Crystal, Case, Method, Remark, Result
substitutional P on a threefold-coordinated Ge site with three Ge neighbors near the GeO₂/Ge(001) interface, 1.4 Å from interface 2 on the Ge side, HSE06, one site in one model; not checked against measurements, passivation reaction energy (negative if exothermic) exchanging atoms with black P and Ge (Fermi level at mid-gap of Ge) -0.35 eV
Ge dangling bond (backed by two Ge and one Si) with P in place of the Ge near the interface of SiO2 on relaxed Si0.25Ge0.75(001), "located in Si₀.₂₅Ge₀.₇₅, interface 2 at a distance of 0.5 Å", r2SCAN, one site in one model; not checked against measurements, passivation reaction energy (negative if exothermic) exchanging atoms with black P and Ge (Fermi level at mid-gap of Si0.25Ge0.75) -0.83 eV